Simulation summary

- Cs2ZnMn2Te4 in P42/nnm: r²SCAN+rVV10 density ρ 5.10 g/cm³, signed distance to the hull of all other phases (positive above) 23 meV/atom, atomisation energy per atom 3.14 eV/atom
- Ba2GeSe4 in P21/m: DFT-PBE density ρ 4.94 g/cm³, signed distance to the hull of all other phases (positive above) 37 meV/atom, atomisation energy per atom 3.91 eV/atom
- AgNdAs2 in P4/nmm, #129: DFT-PBE density ρ 7.62 g/cm³, signed distance to the hull of all other phases (positive above) 6 meV/atom, DOS at the Fermi level 0.24 per eV per atom
- TaTlN2Br6 in I-4m2, #119: r²SCAN+rVV10 density ρ 5.25 g/cm³, atomisation energy per atom 3.75 eV/atom
- NiMnSb2 in P-3m1, #164: DFT-r2SCAN density ρ 7.68 g/cm³, signed distance to the hull of all other phases (positive above) 73 meV/atom, atomisation energy per atom 3.46 eV/atom, DOS at the Fermi level 0.57 per eV per atom
- scheelite-type yttrium chromate(V): DFT-r2SCAN density ρ 4.84 g/cm³, signed distance to the hull of all other phases (positive above) 9 meV/atom, atomisation energy per atom 5.99 eV/atom
- Cu2SrO2 in I41/amd, #141: r²SCAN+rVV10 density ρ 5.71 g/cm³, signed distance to the hull of all other phases (positive above) 41 meV/atom, atomisation energy per atom 4.73 eV/atom [expt.: density = 5.54 g/cm³ (single crystal, X-ray density, X-ray diffraction)]
- In3MgSr in I-4m2, #119: DFT-r2SCAN density ρ 5.43 g/cm³, signed distance to the hull of all other phases (positive above) -17 meV/atom, atomisation energy per atom 2.58 eV/atom, DOS at the Fermi level 0.23 per eV per atom
- Co4H in Ibam: DFT-r2SCAN density ρ 8.57 g/cm³, signed distance to the hull of all other phases (positive above) 126 meV/atom, atomisation energy per atom 4.12 eV/atom, DOS at the Fermi level 0.69 per eV per atom
- Co2ScSb in Fm-3m, #225: DFT-PBE density ρ 7.88 g/cm³, signed distance to the hull of all other phases (positive above) 72 meV/atom, atomisation energy per atom 4.62 eV/atom, DOS at the Fermi level 0.20 per eV per atom
- MgAlCrO4 in P-4m2: r²SCAN+U density ρ 4.01 g/cm³, signed distance to the hull of all other phases (positive above) 2 meV/atom
- Ga8Ir3Np3 in C2/m, #12: DFT-r2SCAN density ρ 12.01 g/cm³, signed distance to the hull of all other phases (positive above) 5 meV/atom, atomisation energy per atom 4.72 eV/atom, DOS at the Fermi level 0.35 per eV per atom
- Mn3NaO6 in P1, #1: DFT-r2SCAN density ρ 4.20 g/cm³, atomisation energy per atom 4.80 eV/atom
- ThTl6I10 in C2/m, #12: r²SCAN+rVV10 density ρ 5.96 g/cm³, atomisation energy per atom 2.95 eV/atom
- SnAlAc2 in Fm-3m, #225: DFT-r2SCAN density ρ 7.49 g/cm³, atomisation energy per atom 3.92 eV/atom, DOS at the Fermi level 0.519 per eV per atom
- TaCsB2O6 in Pmn21, #31: DFT-r2SCAN density ρ 4.90 g/cm³, atomisation energy per atom 6.60 eV/atom